- SbFeO2F2 (No. 15), +2% biaxial strain parallel to (100): DFT (LDA) total magnetic moment per atom 0.00 μB per atom
- KLiPdBr4 (No. 47): PET-OMAD-S (machine-learned potential) (remark: without LO-TO splitting) highest phonon wavenumber at q = 0 (without LO–TO splitting) 264 cm^-1
- Ga3Al4PAs6 (No. 8), +2% biaxial strain parallel to (100): DFT (r2SCAN) theoretical band gap E_g 1.33 eV
- Ba2ZrTiO6 (No. 123), [100], [001] shear strain component = +1.2%: DFT (PBEsol) m_e* 0.67 m_e
- HfZr3N4 (No. 164), P-3m1 site ordering, fraction of unlike pairs = 25%: WC (remark: doubtful: it includes the strain energy of another functional's geometry) relative energy E_rel (reference: P-6m2 ordering) 0.031 meV/atom
- CoNi3Ge2Si2 (No. 6), +0.75% biaxial strain parallel to (001): DFT (PBEsol) DOS near E_F (about ±0.2 eV) 0.289 states/eV per atom, elastic strain energy 1.226 meV/atom, average of the two in-plane principal stresses (tension taken as positive) 2.103 GPa
- Al2BP3 (No. 21): DFT (PBEsol) ΔH_f -0.35 eV per atom
- CaF2-type NiSi2: optB86b-vdW ΔH_f -0.34 eV per atom [experiment: formation enthalpy = -20.85 kcal/mol (298 K)]